When an isolated Zn adatom on Cu(100) is calculated with transition-state theory on PBEsol with r2SCAN+rVV10's prefactor (remark: the same calculation in r2SCAN+rVV10 missed its lab check on barriers; the prefactor is assumed, and may be tenfold off), the adatom-surface atom exchange rate per path at 25 °C is 0.00059 s⁻¹, the adatom-surface atom exchange rate per path at 100 °C is 0.88 s⁻¹, the adatom-surface atom exchange rate per path at 250 °C is 3700 s⁻¹ and the adatom-surface atom exchange rate per path at 400 °C is 370000 s⁻¹.